First-principles data

Crystal, System, Theory, Remark, QCC C_Q for Zn-67 [MHz]
amorphous form of InGaZnO4, "Zn atom (bonded to 4 O at 1.92 to 2.15 Å), no defects, quench #1", r²SCAN with semicore states, "such values missed their lab check; a learned potential made the glass; the sign means little, as η is near 1", 27.6